Compound; System; Theory; Bader atomic charge of La [e]; Total Bader charge on the ligands [e]; Outward relaxation of the La atom [angstrom]; Shortest lanthanum–surface bond length [angstrom]; CN of La to the surface (remaining bonds, excluding ligands)
LaCl₃ (10-10) surface; "top La atom (originally bonded to 8 Cl) carrying 2 acnac (the surface has 2 Cl fewer; acnac = 4-iminopent-2-en-2-olate), A = 1.96 nm² per surface cell"; r²SCAN+rVV10; 2.19; -1.35; 0.08; 2.91; 6